DFT results

Calculations on SnCoMg2 [P63/mmc] (ε_biax = +0.5% in the (0001) plane) with DFT (LDA) yield a DOS near EF (about ±0.2 eV) of 0.586 states/eV per atom.